Task: estimate the r2SCAN + spin-orbit coupling result for free holes in sodium copper phosphide (Na2CuP) in Cmcm (remark: The undoped crystal's own electrons and holes change the coefficient by 10 μV/K or more up to 10¹⁹ per cm³ at 900 K, and the second set's often at heavier doping and lower temperature too. Those values hang on the gap, and on giving electrons and holes the same relaxation time. r2SCAN usually makes a gap too narrow. HSE06 gives these bands a gap of 1.31 eV).
Answer: Seebeck coefficient at 300 K (doping 1e+18 per cm³) 544 μV/K, Seebeck coefficient at 300 K (doping 1e+19 per cm³) 354 μV/K, Seebeck coefficient at 300 K (doping 1e+20 per cm³) 204 μV/K and Seebeck coefficient at 300 K (doping 1e+21 per cm³) 65 μV/K

Task: estimate the r2SCAN + spin-orbit coupling result for electrons in Cs2PtI6 in Fm-3m (remark: The undoped crystal's own electrons and holes change the coefficient by 10 μV/K or more up to 10¹⁸ per cm³ at 600 K and up to 10¹⁹ at 900 K, and the second set's often at heavier doping and lower temperature too. Those values hang on the gap, and on giving electrons and holes the same relaxation time. r2SCAN usually makes a gap too narrow. HSE06 gives these bands a gap of 1.04 eV).
Answer: Seebeck coefficient at 300 K (doping 1e+18 per cm³) -465 μV/K, Seebeck coefficient at 300 K (doping 1e+19 per cm³) -270 μV/K, Seebeck coefficient at 300 K (doping 1e+20 per cm³) -105 μV/K and Seebeck coefficient at 300 K (doping 1e+21 per cm³) -24 μV/K

Q: What does r2SCAN + spin-orbit coupling give for negative charge carriers (e⁻) in strontium platinum oxide (Sr2Pt3O8) in C2/m (remark: The undoped crystal's own electrons and holes change the coefficient by 10 μV/K or more up to 10¹⁸ per cm³ at 900 K, and the second set's often at heavier doping and lower temperature too. Those values hang on the gap, and on giving electrons and holes the same relaxation time. r2SCAN usually makes a gap too narrow. HSE06 gives these bands a gap of 2.90 eV)?
A: The Seebeck coefficient at 300 K (doping 1e+18 per cm³) is -668 μV/K, the Seebeck coefficient at 300 K (doping 1e+19 per cm³) is -469 μV/K, the Seebeck coefficient at 300 K (doping 1e+20 per cm³) is -274 μV/K and the Seebeck coefficient at 300 K (doping 1e+21 per cm³) is -96 μV/K.

Q: What does HSE06 + spin-orbit coupling give for holes in HfZr3O8 in P1?
A: The Seebeck coefficient at 300 K (doping 1e+18 per cm³) is 614 μV/K, the Seebeck coefficient at 300 K (doping 1e+19 per cm³) is 417 μV/K, the Seebeck coefficient at 300 K (doping 1e+20 per cm³) is 231 μV/K and the Seebeck coefficient at 300 K (doping 1e+21 per cm³) is 109 μV/K.

Task: estimate the HSE06 + spin-orbit coupling result for negative charge carriers (e⁻) in spinel MgO4Rh2 in Fd-3m.
Answer: Seebeck coefficient at 300 K (doping 1e+18 per cm³) -588 μV/K, Seebeck coefficient at 300 K (doping 1e+19 per cm³) -390 μV/K, Seebeck coefficient at 300 K (doping 1e+20 per cm³) -201 μV/K and Seebeck coefficient at 300 K (doping 1e+21 per cm³) -63 μV/K

Q: What does HSE06 + spin-orbit coupling give for negative charge carriers (e⁻) in CCaO3-IIIb in P-1?
A: The Seebeck coefficient at 300 K (doping 1e+18 per cm³) is -654 μV/K, the Seebeck coefficient at 300 K (doping 1e+19 per cm³) is -456 μV/K, the Seebeck coefficient at 300 K (doping 1e+20 per cm³) is -261 μV/K and the Seebeck coefficient at 300 K (doping 1e+21 per cm³) is -90 μV/K.

Task: estimate the r2SCAN + spin-orbit coupling result for electrons in K2Zn(H2P2O7)2·2H2O in P-1.
Answer: Seebeck coefficient at 300 K (doping 1e+18 per cm³) -409 μV/K, Seebeck coefficient at 300 K (doping 1e+19 per cm³) -218 μV/K and Seebeck coefficient at 300 K (doping 1e+20 per cm³) -71 μV/K

Q: What does r2SCAN + spin-orbit coupling give for free holes in CdCu2GeSe2Te2 in C2 (remark: The undoped crystal's own electrons and holes change the coefficient by 10 μV/K or more up to 10¹⁸ per cm³ at 300 K, up to 10¹⁹ at 600 K and up to 10²⁰ at 900 K, and the second set's often at heavier doping and lower temperature too. Those values, of which some even have their sign reversed, hang on the gap, and on giving electrons and holes the same relaxation time. r2SCAN usually makes a gap too narrow. HSE06 gives these bands a gap of 0.69 eV)?
A: The Seebeck coefficient at 300 K (doping 1e+18 per cm³) is 318 μV/K, the Seebeck coefficient at 300 K (doping 1e+19 per cm³) is 239 μV/K, the Seebeck coefficient at 300 K (doping 1e+20 per cm³) is 108 μV/K and the Seebeck coefficient at 300 K (doping 1e+21 per cm³) is 48 μV/K.